compound & space group & case & theory & remark & result & lab value \\
\hline
BP & Imm2 & neutral B vacancy, under -1.2% of biaxial strain in the (110) plane, 32-atom cell & DFT (PBEsol) & doubtful: the moment doesn't fit the electron count, so bands are partly filled on this k-mesh & net spin magnetization integrated over the cell 1.519 Bohr magnetons; largest on-site spin moment 0.130 Bohr magnetons & - \\
monoclinic BST50 & Pm & Sr_Ti× center, 30-atom supercell & DFT (PBEsol) & - & theoretical max. energy gap near EF 2.292 eV; theoretical occupied-unoccupied gap 2.292 eV & Ba0.5Sr0.5TiO3 (alloy, Pm-3m): optical gap 3.2 eV (film, spin-coated at 8000 rpm on Si(100), annealed 850 C, reflectance Tauc plot) \\